{"formula": "beta-SiC", "case": "W_{C}, charge state +2, W relaxed off-center", "xc": "r2SCAN + T-matrix", "remark": "not checked against measurements; the defect's scattering is probably a little low; a weak resonance can come from the cell's size", "phonon frequency at the scattering resonance [THz]": 3.6}